formula; space group; case; method; result; measured
hexagonal OsScGe; P-62m; -; r2SCAN; "width of the hyperbolic energy window 0.29 eV; CIE 1976 a,b chroma 4; L* 76; color coordinate a* 4; b* 2; lowest plasma energy Ep over electric-field directions 0.86 eV"; -
monoclinic In3PtSr2; Cm; spin-orbit: if heavy; Ziman's formula (on r2SCAN's electron-phonon coupling, with PBEsol's spin-orbit correction); r2SCAN phonon-limited temperature coefficient of resistivity α at 300 K with any correction for spin-orbit coupling 0.342 % per K; -
rock-salt ScS; Fm-3m; -; r2SCAN; "density 3.62 g/cm3; energy of cohesion 5.60 eV/atom; DOS at the Fermi level 0.512 per eV per atom"; density = 3.66 g/cm³ (NaCl type, 298 K)
orthorhombic HfRb2O3; Cmcm; -; HSE06; calculated E_gap 5.0 eV; -